Computed values

[DFT (r2SCAN)] columbite-(Mn) (manganese niobate), (310) face: γ_surf = 1.01 J/m^2
[an optimally tuned hybrid (PBE-based)] marcasite-type ruthenium diphosphide in Pnnm: short-range HFX fraction αSR (tuned) = 9.1 %, ⟨r²⟩ − ⟨r⟩² of the Wannier function used for tuning = 4.59 Å²
[DFT (r2SCAN)] Hf4ZrN4 in I4/m, (001) face (remark: on (001), nearest to Hf): dissociation barrier of adsorbed H2O (r2SCAN) = 0.21 eV, r²SCAN transition state energy for dissociative chemisorption of H2O = -0.609 eV
[DFT (r2SCAN)] calcium pyrovanadate (Ca2V2O7) in C2/m: mean atomic volume = 14.7 Å^3/atom
[hybrid DFT (HSE06)] lithium pyrophosphate (Li4P2O7) in P-1: calculated lowest direct bandgap = 7.69 eV, ρ_calc = 2.34 g cm⁻³, formation energy with respect to competing phases = -10 meV atom⁻¹
[DFT (r2SCAN)] CsCl-type GdCd in Pm-3m: formation energy from the elements = -0.36 eV per atom
[DFT (r2SCAN)] Cd2TiO4 in Fd-3m, (310) face (remark: perhaps lowered by a distortion): γ_surf = 1.00 J/m^2
[hybrid DFT (HSE06)] Cu2GaBO4 in I-4: calculated lowest direct bandgap = 1.74 eV, calculated SOC-corrected band gap = 1.54 eV